DFT results

Within DFT-r2SCAN, YFe<sub>2</sub>AsN (space group Cmcm) is found to have an electrons per atom (filled shells, Y 4d) of 1.8, a band centre from the Fermi level (filled shells, Y 4d) of -3.65 eV, an electrons per atom (filled shells, Fe 3d) of 6.7, a band centre from the Fermi level (filled shells, Fe 3d) of -3.25 eV, an electrons per atom (filled shells, As 4s) of 1.5 and a band centre from the Fermi level (filled shells, As 4s) of -12.94 eV.
C26H26F2O2Ti (space group C2) was studied in r²SCAN+rVV10, where its electron effective mass equals 48.00 electron masses.
La<sub>6</sub>Bi<sub>2</sub>Sb<sub>3</sub>Te (space group C2/m) was studied in r²SCAN+rVV10, where its elastic constant (C44) equals 60.6 GPa, its elastic constant (C55) equals 26.6 GPa, its elastic constant (C66) equals 22.6 GPa, its elastic constant (C15) equals 17.4 GPa, its elastic constant (C25) equals -9.4 GPa and its elastic constant (C35) equals -7.8 GPa.
V<sub>5</sub>W<sub>4</sub>Fe (space group P4/mmm) was studied in DFT-r2SCAN, where its resistivity times mean free path along worst axis equals 14.6 ×10⁻¹⁶ Ω m² and its spin polarisation of current equals -12 %.